Within r2SCAN+U, trigonal CoZnF₆ in P-31c is found to have a V/N of 11.0 Å³/atom. Within r²SCAN, tetragonal GaAg₂GeS₄ in I-4 is found to have a V/N of 22.6 Å³/atom. Within r²SCAN, Ba5Ag2Bi in I4/mcm is found to have a V/N of 41.3 Å³/atom. orthorhombic Rb₇O₂I₃ in Cmmm was studied in r2SCAN+rVV10, where its V/N equals 35.2 Å³/atom. Within r2SCAN+rVV10, monoclinic aluminum telluride (Al₂Te₃) in Cc is found to have a V/N of 31.7 Å³/atom. cubic GdNaCs₂I₆ in Fm-3m was studied in r2SCAN+rVV10, where its V/N equals 44.9 Å³/atom. tetragonal BiSn₂Ga₂ in P4/mbm was studied in r2SCAN+rVV10, where its V/N equals 24.6 Å³/atom. Y3NiPt2Pb3 in P-62m was studied in r²SCAN, where its V/N equals 21.9 Å³/atom.